First-principles data

monoclinic WMo3SeTe7 (space group Pm), two-dimensional crystal, 2 layers
functional: vdW-DF-cx
remark: doubtful
work function Φ: 4.56 eV

monoclinic In3Al2As3Sb2 (space group Cm), neutral aluminum vacancy (next to 3 As and 1 Sb), 30-atom cell
functional: DFT-PBE
mean outward displacement of first-shell atoms from the defect site: -0.017 Å
largest atomic shift in the host crystal: 0.398 Å

monoclinic MgZn4S4Se (space group Cm), neutral antisite selenium on the sulfur sublattice (site 3 of 4), 30-atom cell, from the pure elements
functional: SevenNet-0+D3(BJ) (machine-learned potential)
ΔE_f: 0.39 eV

CsRbHfF6 (space group P3m1)
functional: DFT-HSE06
remark: doubtful: it includes the strain energy of another functional's geometry
mixing energy relative to Cs2HfF6 and Rb2HfF6 in the P-3m1 structure: 4.631 meV per atom

theta-tantalum nitride (space group P-6m2), neutral interstitial hydrogen atom, 36-atom cell, N-rich
functional: PET-MAD-S 1.6 (machine-learned potential)
ΔE_f: 1.13 eV

In2AlPAs2 (space group Cm), (010) surface, 6.3 Å film
functional: DFT-PBE
mean nearest-neighbor separation: 2.481 Å
slab thickness between the outermost nuclei: 4.827 Å
separation of the closest pair of atoms: 2.332 Å

trigonal TaWS3Se (space group P3m1), neutral sulfur vacancy (site 1 of 3), 24-atom cell, from the pure elements
functional: SevenNet-l3i5 (machine-learned potential)
remark: doubtful: it includes the strain energy of another functional's geometry
ΔE_f: 2.80 eV

monoclinic PdNiSi2 (space group P21/m), (001)-oriented surface, 11.8 Å film
functional: DFT-PBEsol
work function Φ: 4.54 eV